Mg solute at the Σ13 (320)/[001] symmetrical tilt grain boundary of fcc Cu, 1 solute atom per 0.69 nm²
functional: DFT (r2SCAN)
remark: not checked against measurements
solute energy at the most stable free-surface site on either side of the fracture, relative to substitutional solution in bulk Cu (negative = segregates): -0.92 eV